Within r2SCAN meta-GGA, vacancy-assisted Cr migration in Nb2N (P-31m, No. 162) (Nb-site substitutional–vacancy pair, vacancy also on the Nb site) is found to have a Bader charge on Cr in the most stable configuration of 0.67 e, a local magnetic moment on Cr in the most stable configuration of 2.45 Bohr magnetons, a relaxation volume in the lowest-energy state of -7.6 Å3 and a d_min(Cr-N) in the lowest-energy configuration of 2.07 Å.
Within r2SCAN on r2SCAN+rVV10 geometries, a Cr atom (in C4CrO4; bonded to 4 C, and to 3 Ir of the surface) of reacted Cr(CO)6 (split into C4CrO4 (on Ir), CO2 (with O from the slab, with no bond to the surface) and CO (on Ir)) on Ir(111) with a quarter monolayer of O adsorbed at fcc hollows in a (2×2) pattern (surface coverage 0.98 nm⁻²) (remark: other products may be lower) is found to have an atoms-in-molecules (AIM) charge on Cr in the ground state of 1.16 e, a Bader charge on Cr in the core-hole state, including the charge of the hole of 0.91 e and an adsorbate's uptake of Bader electrons in response to core ionisation (overstates the charge transfer) of 0.97.